HSE06 ΔSCF on r2SCAN geometries gives InGaZnO₄ (amorphous, low density, 5.24 g/cm³) (melt-quench model no. 1, without defects) (remark: such values missed their lab check; a learned potential made the glass) a mean O 1s − In 3d core-level binding energy difference minus that of crystalline In₂O₃ of 0.09 eV, a change in the mean core-level separation E_b(O 1s) − E_b(Ga 2p) compared with the β-Ga₂O₃ crystal of -0.28 eV and a mean O 1s − Zn 2p core-level binding energy difference minus that of crystalline ZnO of -0.40 eV.